DFT results

r2SCAN meta-GGA run on Ca2Ag5Zn12 (R-3m) finished: Drude plasma frequency = 4.72 eV, RMS Fermi velocity = 6.69 ×10⁵ m/s, interconnect figure of merit ρλ = 16.5 ×10⁻¹⁶ Ω m², lowest plasma frequency ωp = 4.57 eV, ħω_p (max) = 5.02 eV, product of bulk resistivity and mean free path (ρ0λ) along the optimal axis = 15.3 ×10⁻¹⁶ Ω m²
r2SCAN meta-GGA run on Zr2Mn3Ni (R-3m) finished: Drude plasma frequency = 3.18 eV, RMS Fermi velocity = 3.39 ×10⁵ m/s, interconnect figure of merit ρλ = 18.2 ×10⁻¹⁶ Ω m², lowest plasma frequency ωp = 3.06 eV, ħω_p (max) = 3.40 eV, product of bulk resistivity and mean free path (ρ0λ) along the optimal axis = 16.9 ×10⁻¹⁶ Ω m²
r2SCAN meta-GGA run on Hf2ZrZn9 (R-3m) finished: Drude plasma frequency = 3.95 eV, RMS Fermi velocity = 4.42 ×10⁵ m/s, interconnect figure of merit ρλ = 15.3 ×10⁻¹⁶ Ω m², lowest plasma frequency ωp = 3.69 eV, ħω_p (max) = 4.08 eV, product of bulk resistivity and mean free path (ρ0λ) along the optimal axis = 14.4 ×10⁻¹⁶ Ω m²
r2SCAN meta-GGA run on Zr4Zn3Al (P4/mmm) finished: Drude plasma frequency = 3.50 eV, RMS Fermi velocity = 3.94 ×10⁵ m/s, interconnect figure of merit ρλ = 17.0 ×10⁻¹⁶ Ω m², lowest plasma frequency ωp = 3.34 eV, ħω_p (max) = 3.58 eV, product of bulk resistivity and mean free path (ρ0λ) along the optimal axis = 14.5 ×10⁻¹⁶ Ω m²
r2SCAN+rVV10 run on Nd2BiN (P4/nmm) finished: Drude plasma frequency = 1.35 eV, RMS Fermi velocity = 3.83 ×10⁵ m/s, interconnect figure of merit ρλ = 108 ×10⁻¹⁶ Ω m², lowest plasma frequency ωp = 1.31 eV, ħω_p (max) = 1.43 eV, product of bulk resistivity and mean free path (ρ0λ) along the optimal axis = 97.2 ×10⁻¹⁶ Ω m²
r2SCAN meta-GGA run on Zn5Al2 (P4/mbm) finished: Drude plasma frequency = 7.44 eV, RMS Fermi velocity = 10.5 ×10⁵ m/s, interconnect figure of merit ρλ = 10.3 ×10⁻¹⁶ Ω m², lowest plasma frequency ωp = 6.26 eV, ħω_p (max) = 9.37 eV, product of bulk resistivity and mean free path (ρ0λ) along the optimal axis = 7.40 ×10⁻¹⁶ Ω m²
r2SCAN meta-GGA run on ScZrCu10 (Pmmm) finished: Drude plasma frequency = 4.40 eV, RMS Fermi velocity = 3.62 ×10⁵ m/s, interconnect figure of merit ρλ = 10.3 ×10⁻¹⁶ Ω m², lowest plasma frequency ωp = 3.58 eV, ħω_p (max) = 5.55 eV, product of bulk resistivity and mean free path (ρ0λ) along the optimal axis = 6.81 ×10⁻¹⁶ Ω m²
r2SCAN+rVV10 run on SnAsSe3 (P6_3mc) finished: Drude plasma frequency = 2.66 eV, RMS Fermi velocity = 3.58 ×10⁵ m/s, interconnect figure of merit ρλ = 25.9 ×10⁻¹⁶ Ω m², lowest plasma frequency ωp = 2.54 eV, ħω_p (max) = 2.89 eV, product of bulk resistivity and mean free path (ρ0λ) along the optimal axis = 21.9 ×10⁻¹⁶ Ω m²
r2SCAN meta-GGA run on Sr3Ir7Ga2 (R-3m) finished: Drude plasma frequency = 2.25 eV, RMS Fermi velocity = 3.03 ×10⁵ m/s, interconnect figure of merit ρλ = 31.3 ×10⁻¹⁶ Ω m², lowest plasma frequency ωp = 1.59 eV, ħω_p (max) = 2.52 eV, product of bulk resistivity and mean free path (ρ0λ) along the optimal axis = 25.0 ×10⁻¹⁶ Ω m²
r2SCAN meta-GGA run on Pt2RhIn (I4/mmm) finished: Drude plasma frequency = 5.06 eV, RMS Fermi velocity = 4.63 ×10⁵ m/s, interconnect figure of merit ρλ = 11.0 ×10⁻¹⁶ Ω m², lowest plasma frequency ωp = 5.06 eV, ħω_p (max) = 5.07 eV, product of bulk resistivity and mean free path (ρ0λ) along the optimal axis = 10.1 ×10⁻¹⁶ Ω m²
r2SCAN meta-GGA run on Mg2Pd2In (R-3m) finished: Drude plasma frequency = 6.93 eV, RMS Fermi velocity = 9.77 ×10⁵ m/s, interconnect figure of merit ρλ = 10.4 ×10⁻¹⁶ Ω m², lowest plasma frequency ωp = 5.49 eV, ħω_p (max) = 7.55 eV, product of bulk resistivity and mean free path (ρ0λ) along the optimal axis = 9.13 ×10⁻¹⁶ Ω m²
r2SCAN meta-GGA run on Sc4NbZn5 (P4/mmm) finished: Drude plasma frequency = 3.43 eV, RMS Fermi velocity = 3.51 ×10⁵ m/s, interconnect figure of merit ρλ = 15.6 ×10⁻¹⁶ Ω m², lowest plasma frequency ωp = 3.23 eV, ħω_p (max) = 3.53 eV, product of bulk resistivity and mean free path (ρ0λ) along the optimal axis = 14.8 ×10⁻¹⁶ Ω m²